Simulation summary

monoclinic C$_{3}$N$_{6}$ScY (Cm, No. 8) (periodic 1/1 multilayer) was studied in r²SCAN, where its average distance from Y to its 7 nearest neighbors equals 2.403 Å and its average distance from Sc to its 7 nearest neighbors equals 2.323 Å.